{"compound": "Al2LuLaO6", "space_group": "#44", "method": "revTPSS", "remark": "doubtful", "hole effective mass (harmonic mean over directions) [m_e]": 0.958}
{"compound": "In4Te2SeS", "space_group": "#156", "system": "-1.5% biaxial strain in the (0001) plane", "method": "vdW-DF-C09", "hole effective mass (harmonic mean over directions) [m_e]": 0.199, "strain energy per atom [meV/atom]": 3.142, "avg. in-plane stress (+ = tension) [GPa]": -1.057}
{"compound": "Zr3HfO8", "space_group": "#115", "system": "+3.6% shear strain between [110] and [001]", "method": "PBEsol", "remark": "doubtful", "hole effective mass (harmonic mean over directions) [m_e]": 1.652}
{"compound": "GeSiO4", "space_group": "#9", "system": "-2.4% biaxial strain in the (001) plane", "method": "PBE", "remark": "doubtful", "hole effective mass (harmonic mean over directions) [m_e]": 4.445}